DFT-PBEsol run on scheelite-type KTcO₄ (I4₁/a, #88) (remark: doubtful) finished: hole eff. mass (directional harmonic avg.) = 4.939 m_0
GAM run on BeSb₂ (P2₁/c, #14), at 5 GPa finished: hole eff. mass (directional harmonic avg.) = 0.238 m_0
DFT-PBEsol run on RbSeO₂F (P2₁/m, #11), +1.6% biaxial strain in the (001) plane, other dimensions held finished: hole eff. mass (directional harmonic avg.) = 3.775 m_0, elastic strain energy = 0.853 meV atom⁻¹, ⟨σ∥⟩ (tension positive) = 0.710 GPa
HLE16 run on Tl₂SCl₄Br₂ (I4/mmm, #139) finished: hole eff. mass (directional harmonic avg.) = 2.709 m_0
mTASK run on AuTlBr₄ (C2/m, #12) (remark: doubtful) finished: hole eff. mass (directional harmonic avg.) = 1.478 m_0
HSE06+D3 run on POCl3 (Pmn21) (remark: doubtful) finished: hole eff. mass (directional harmonic avg.) = 2.679 m_0
DFT-r2SCAN run on ordered Cd₀.₂₅Hg₀.₂₅Zn₀.₅Te (Pm, #6) finished: hole eff. mass (directional harmonic avg.) = 0.191 m_0
DFT-PBEsol run on MgBePb₂P₄ (I-4, #82) (remark: doubtful: the gap is so narrow that the bands may be inverted) finished: hole eff. mass (directional harmonic avg.) = 0.110 m_0